{"formula": "Ta2Ca3O3S4", "sg": "P63", "xc": "r2SCAN", "calculated band gap [eV]": 0.00}
{"formula": "Au2Ag5", "sg": "I4/mmm", "case": "ε_biax = +1% in the (100) plane", "xc": "HISS", "calculated band gap [eV]": 0.00}
{"formula": "PbAg2SiO4", "sg": "I-4", "case": "pressurized to 4 GPa", "xc": "HSE06", "calculated band gap [eV]": 2.59}
{"formula": "alpha-Li3N", "xc": "GW (G₀W₀@PBE)", "calculated band gap [eV]": 1.75, "expt.": "band gap 2.2 eV (300 K)"}
{"formula": "Ni4Ti3", "sg": "R-3", "case": "pressurized to 6 GPa", "xc": "PBEsol", "calculated band gap [eV]": 0.00}
{"formula": "Pd4NiCuSn2", "sg": "Pmmm", "case": "+4.5% shear strain between [010] and [001]", "xc": "HISS", "calculated band gap [eV]": 0.00}
{"formula": "Ru2CoAgAl6", "sg": "Amm2", "case": "at 10 GPa", "xc": "r²SCAN+SOC", "calculated band gap [eV]": 0.00}
{"formula": "HfTeSe4", "sg": "P2/m", "xc": "LAK", "calculated band gap [eV]": 0.99}
{"formula": "Pt2HfSe5Te", "sg": "Cm", "xc": "LAK", "calculated band gap [eV]": 0.76}
{"formula": "Ag2Cr", "sg": "Cmcm", "case": "same cell size and shape as CrPt2", "xc": "PBEsol", "calculated band gap [eV]": 0.00}
{"formula": "SbSeBr", "sg": "P63mc", "xc": "DSH", "calculated band gap [eV]": 1.59, "expt.": "SbSeBr (Pnma): band gap 1.92 eV (single crystal, photoconductivity spectrum)"}
{"formula": "Sc2GeTe", "sg": "P-3m1", "xc": "r2SCAN", "calculated band gap [eV]": 0.00}
{"formula": "C12H12O4", "sg": "C2/m", "case": "at 4.5 GPa", "xc": "HSE06+D3(BJ)", "calculated band gap [eV]": 5.76}
{"formula": "SiS2", "sg": "P63/mmc", "xc": "HSE12s", "calculated band gap [eV]": 0.38}
{"formula": "Ga3Co4Mn", "sg": "Pmmm", "xc": "r2SCAN", "remark": "doubtful", "calculated band gap [eV]": 0.00}
{"formula": "GaNiPdAg", "sg": "Pmmm", "xc": "HSE12s", "calculated band gap [eV]": 0.00}
{"formula": "Hg2Cd3SSe4", "sg": "R3m", "case": "under uniaxial strain of +2% in the [0001] direction", "xc": "HSE06", "calculated band gap [eV]": 0.54}
{"formula": "PtSi4", "sg": "Ccce", "xc": "HSE06", "calculated band gap [eV]": 0.00}
{"formula": "double perovskite RuLa2LiO6", "case": "ε_biax = +2.4% in the (001) plane", "xc": "HSE06", "calculated band gap [eV]": 2.29}
{"formula": "Cd4S2SeTe", "sg": "C2", "xc": "TASK", "calculated band gap [eV]": 2.10}
{"formula": "Na2BaGeSSe3", "sg": "P1", "xc": "HSE06", "calculated band gap [eV]": 2.72}
{"formula": "Ni3Pt2", "sg": "Immm", "xc": "PBEsol", "calculated band gap [eV]": 0.00}
{"formula": "GdCsS2", "sg": "P63/mmc", "xc": "PBEsol+SOC", "calculated band gap [eV]": 1.64}
{"formula": "Al2InSb3", "sg": "Imm2", "case": "under +2.25% shear between [010] and [100]", "xc": "PBE0@PBE", "calculated band gap [eV]": 1.95}